## VRuC (space group Pmma)
DFT (PBE) results
net moment: 0.00 μB per atom

## orthorhombic ZrCrNbN3 (space group Imm2)
DFT (PBE) results
volume: 10.8 Å³ per atom

## Mn2SbO4 (space group P-1)
PBE+U results
net moment: 0.71 μB per atom

## orthorhombic TiTaAl2 (space group Amm2)
optB88-vdW results
remark: doubtful: it includes the strain energy of another functional's geometry
energy of formation: -0.32 eV per atom

## orthorhombic iron tetraboride
DFT-LDA results
density of states within about 0.2 eV of the Fermi level: 0.335 states/eV per atom

## orthorhombic Zr2TiNbC2Si2 (space group Pmm2), +0.8% isotropic strain within the (010) plane
r2SCAN meta-GGA results
longest distance from C to its first shell of neighbours: 2.412 Å
strain normal to the (010) plane: -0.284 %

## trigonal MoSeTe (space group P3m1), +1.5% isotropic strain within the (0001) plane
PBE0@PBE results
calculated smallest direct gap: 1.739 eV

## orthorhombic HfW2Si6 (space group C222)
optB86b-vdW results
volume: 14.3 Å³ per atom

## monoclinic Al3BN4 (space group Pm)
DFT (PBE) results
lattice constant a: 4.808 Å
lattice constant b: 3.007 Å
lattice constant c: 5.223 Å
density: 3.250 g/cm³
mean distance to the nearest neighbour: 1.741 Å
β of the conventional cell: 90.38 °

## monoclinic Ag5CuSn2 (space group Pm)
PET-MAD-S 1.6 (machine-learned potential) results
remark: without LO-TO splitting
top optical phonon: 162 cm⁻¹

## monoclinic In2GaAlP4 (space group Cm), -3% isotropic strain within the (001) plane
CHGNet 0.3.0 (machine-learned potential) results
volume: 22.7 Å³ per atom

## tetragonal TiZnGa2 (space group P4/mmm), uniaxial strain ∥ [001]: +1.5%
PET-OMat-S (machine-learned potential) results
energy relative to the unstrained cell: 1.631 meV/atom
uniaxial stress, positive in tension: 2.283 GPa